First-principles data

Calculations on YMgAl2 (No. 123) with r²SCAN yield an average QTAIM charge of Y of 1.27 e, an average QTAIM charge of Mg of 1.40 e and an average QTAIM charge of Al of -1.34 e.
With r²SCAN, we obtain for Ba7Pd2In2 (Cmmm) an average QTAIM charge of Ba of 0.96 e, an average QTAIM charge of Pd of -1.78 e and an average QTAIM charge of In of -1.58 e.
Calculations on Sc8CuSe3 (Pm) with r²SCAN yield an average QTAIM charge of Sc of 0.98 e, an average QTAIM charge of Cu of -2.59 e and an average QTAIM charge of Se of -1.68 e.
Calculations on CH4NaO7P2Sm (P21/c) with r2SCAN+rVV10 yield an average QTAIM charge of Na of 0.90 e, an average QTAIM charge of Sm of 2.33 e, an average QTAIM charge of H of 0.35 e, an average QTAIM charge of C of -1.37 e, an average QTAIM charge of P of 3.69 e and an average QTAIM charge of O of -1.52 e.
Calculations on La2NiPdO6 (No. 14) with r2SCAN+U yield an average QTAIM charge of La of 2.17 e, an average QTAIM charge of Ni of 1.35 e, an average QTAIM charge of Pd of 1.42 e and an average QTAIM charge of O of -1.18 e.
Calculations on CmPoCl (No. 62) with r2SCAN+rVV10 yield a Bader partial charge averaged over Cm sites of 1.74 e, an average QTAIM charge of Po of -0.96 e and an average QTAIM charge of Cl of -0.78 e.
With r²SCAN, we obtain for Y2RhSb (No. 11) an average QTAIM charge of Y of 1.65 e, an average QTAIM charge of Rh of -1.84 e and an average QTAIM charge of Sb of -1.46 e.
With r²SCAN, we obtain for Ag2SbTeS4 (C2/c) an average QTAIM charge of Ag of 0.50 e, an average QTAIM charge of Sb of 1.25 e, an average QTAIM charge of Te of 0.77 e and an average QTAIM charge of S of -0.76 e.
Calculations on Rb2K3AuP2 (No. 194) with r2SCAN+rVV10 yield an average QTAIM charge of Rb of 0.69 e, an average QTAIM charge of K of 0.74 e, an average QTAIM charge of Au of -0.76 e and an average QTAIM charge of P of -1.42 e.
Calculations on Sc2TaWC4 (No. 10) with r²SCAN yield an average QTAIM charge of Sc of 1.72 e, an average QTAIM charge of Ta of 2.09 e, an average QTAIM charge of W of 1.84 e and an average QTAIM charge of C of -1.84 e.
With r2SCAN+rVV10, we obtain for La4AuBr5 (No. 12) an average QTAIM charge of La of 1.57 e, an average QTAIM charge of Au of -2.31 e and an average QTAIM charge of Br of -0.80 e.
Calculations on Sc2RuIn3 (No. 194) with r²SCAN yield an average QTAIM charge of Sc of 1.42 e, an average QTAIM charge of Ru of -1.36 e and an average QTAIM charge of In of -0.50 e.
With r²SCAN, we obtain for La4AmN5 (No. 79) an average QTAIM charge of La of 1.79 e, an average QTAIM charge of Am of 1.71 e and an average QTAIM charge of N of -1.78 e.
With r²SCAN, we obtain for Y2HfRh2 (No. 127) an average QTAIM charge of Y of 1.56 e, an average QTAIM charge of Hf of 0.76 e and an average QTAIM charge of Rh of -1.95 e.
Calculations on Sr2Pt2Bi (C2/c) with r2SCAN+rVV10 yield an average QTAIM charge of Sr of 1.36 e, an average QTAIM charge of Pt of -1.17 e and an average QTAIM charge of Bi of -0.38 e.
Calculations on TlPbO2Br (No. 11) with r2SCAN+rVV10 yield an average QTAIM charge of Tl of 1.47 e, an average QTAIM charge of Pb of 1.32 e, an average QTAIM charge of Br of -0.53 e and an average QTAIM charge of O of -1.13 e.
Calculations on GdZr2F11 (No. 72) with r²SCAN yield an average QTAIM charge of Gd of 2.42 e, an average QTAIM charge of Zr of 2.92 e and an average QTAIM charge of F of -0.75 e.
With r²SCAN, we obtain for La2RhGa2 (No. 12) an average QTAIM charge of La of 1.23 e, an average QTAIM charge of Rh of -1.14 e and an average QTAIM charge of Ga of -0.66 e.
With r2SCAN+rVV10, we obtain for C11H18O4 (P-1) an average QTAIM charge of C of 0.37 e, an average QTAIM charge of H of 0.04 e and an average QTAIM charge of O of -1.19 e.
With r²SCAN, we obtain for CaAuSi (No. 194) an average QTAIM charge of Ca of 1.46 e, an average QTAIM charge of Au of -1.46 e and an average QTAIM charge of Si of 0.00 e.
With r²SCAN, we obtain for Ca2PtAuAl4 (No. 38) an average QTAIM charge of Ca of 1.37 e, an average QTAIM charge of Pt of -3.86 e, an average QTAIM charge of Au of -3.31 e and an average QTAIM charge of Al of 1.11 e.
Calculations on Ag3Au5 (No. 2) with r²SCAN yield an average QTAIM charge of Ag of 0.24 e and an average QTAIM charge of Au of -0.14 e.
With r²SCAN, we obtain for Ra2ZnTeO6 (No. 225) an average QTAIM charge of Ra of 1.63 e, an average QTAIM charge of Zn of 1.42 e, an average QTAIM charge of Te of 3.31 e and an average QTAIM charge of O of -1.33 e.
With r2SCAN+rVV10, we obtain for TlAgSnBr6 (No. 163) an average QTAIM charge of Tl of 0.72 e, an average QTAIM charge of Ag of 0.55 e, an average QTAIM charge of Sn of 1.78 e and an average QTAIM charge of Br of -0.51 e.
With r²SCAN, we obtain for ScCuSn2 (Cmcm) an average QTAIM charge of Sc of 1.49 e, an average QTAIM charge of Cu of -0.48 e and an average QTAIM charge of Sn of -0.51 e.
Calculations on Sr2Pd3AuGa4 (No. 115) with r²SCAN yield an average QTAIM charge of Sr of 1.42 e, an average QTAIM charge of Pd of -0.93 e, an average QTAIM charge of Au of -0.96 e and an average QTAIM charge of Ga of 0.22 e.
Calculations on MgCuP (No. 189) with r²SCAN yield an average QTAIM charge of Mg of 1.67 e, an average QTAIM charge of Cu of 0.04 e and an average QTAIM charge of P of -1.71 e.
Calculations on Ac2IrBr (No. 166) with r2SCAN+rVV10 yield an average QTAIM charge of Ac of 1.58 e, an average QTAIM charge of Ir of -2.27 e and an average QTAIM charge of Br of -0.88 e.
With r²SCAN, we obtain for BaAg6Sb2 (P4/mmm) an average QTAIM charge of Ba of 1.36 e, an average QTAIM charge of Ag of -0.05 e and an average QTAIM charge of Sb of -0.53 e.
With r²SCAN, we obtain for PdAg2S (No. 63) an average QTAIM charge of Pd of -0.03 e, an average QTAIM charge of Ag of 0.32 e and an average QTAIM charge of S of -0.61 e.
Calculations on Na4Ba3As4 (No. 71) with r2SCAN+rVV10 yield an average QTAIM charge of Na of 0.77 e, an average QTAIM charge of Ba of 1.27 e and an average QTAIM charge of As of -1.72 e.
With r2SCAN+rVV10, we obtain for C14H14B2N2NiO8S4 (No. 2) an average QTAIM charge of N of -1.37 e, an average QTAIM charge of H of 0.33 e, an average QTAIM charge of Ni of 0.60 e, an average QTAIM charge of B of 2.32 e, an average QTAIM charge of C of 0.28 e and an average QTAIM charge of O of -1.32 e.